Simulation summary

monoclinic Ti2V2Si3Hf (No. 6)
functional: DFT (PBE)
ΔHf: -0.38 eV atom⁻¹

orthorhombic RuCoPtNi (No. 47)
functional: vdW-DF-cx
ΔHf: 0.10 eV atom⁻¹

hexagonal BaPbMn2O6 (No. 187)
functional: DFT (PBE)
ΔHf: -1.85 eV atom⁻¹

MoCoNi (I4mm)
functional: DFT (PBEsol)
ΔHf: 0.05 eV atom⁻¹

monoclinic HfWN2 (No. 8)
functional: r2SCAN meta-GGA
remark: doubtful: it includes the strain energy of another functional's geometry
ΔHf: -0.96 eV atom⁻¹

Fe4InAlB4 (Cmmm)
functional: AM05
remark: not the ground state; doubtful: it includes the strain energy of another functional's geometry
ΔHf: -0.28 eV atom⁻¹

Ba2TiSnO6 (P4/mmm)
functional: r2SCAN meta-GGA
remark: doubtful: it includes the strain energy of another functional's geometry
ΔHf: -2.94 eV atom⁻¹

monoclinic LiAuO2 (No. 15)
functional: SevenNet-l3i5 (machine-learned potential)
ΔHf: -0.83 eV atom⁻¹

NaLaRu2O6 (I-42m)
functional: RPBE
remark: doubtful: it includes the strain energy of another functional's geometry
ΔHf: -1.53 eV atom⁻¹

orthorhombic MnFeCo2Ni4 (No. 25)
functional: DFT (PBE)
ΔHf: -0.05 eV atom⁻¹

cubic SrCd4La (No. 216)
functional: AM05
remark: doubtful: it includes the strain energy of another functional's geometry
ΔHf: -0.34 eV atom⁻¹

trigonal In3Te2S (No. 164)
functional: DFT (PBEsol)
ΔHf: -0.32 eV atom⁻¹

trigonal Ba2SrHf3O9 (No. 164)
functional: MACE-MPA-0 (machine-learned potential)
ΔHf: -3.52 eV atom⁻¹

trigonal ordered MoS1.5Te0.5 (No. 156)
functional: DFT-LDA
remark: doubtful: it includes the strain energy of another functional's geometry
ΔHf: -0.82 eV atom⁻¹

orthorhombic TeSnO4 (No. 65)
functional: PBE+D3
remark: doubtful: it includes the strain energy of another functional's geometry
ΔHf: -1.06 eV atom⁻¹

trigonal TaSn2S5Se (No. 156)
functional: r2SCAN+D3(BJ)
ΔHf: -0.72 eV atom⁻¹

tetragonal La2TiScO6 (No. 123)
functional: DFT-LDA
ΔHf: -3.69 eV atom⁻¹

rhombohedral Zr2CSi (No. 166)
functional: PET-OMAD-S (machine-learned potential)
ΔHf: -0.82 eV atom⁻¹

Ni9HgTl2 (I4mm)
functional: DFT (PBE)
ΔHf: 0.22 eV atom⁻¹

rhombohedral ordered PbZr0.5Ti0.5O3 (No. 160)
functional: LAK
remark: doubtful: it includes the strain energy of another functional's geometry
ΔHf: -2.74 eV atom⁻¹

trigonal AlWCO (No. 156)
functional: DFT (PBEsol)
ΔHf: -0.70 eV atom⁻¹

tetragonal calcium metaplumbate (No. 140)
functional: MACE-MPA-0 (machine-learned potential)
ΔHf: -1.80 eV atom⁻¹

orthorhombic BeCd2MgSe4 (No. 25)
functional: PET-OMat-S (machine-learned potential)
ΔHf: -0.78 eV atom⁻¹

GaAlAs2 (Cm)
functional: r2SCAN+D3(BJ)
ΔHf: -0.51 eV atom⁻¹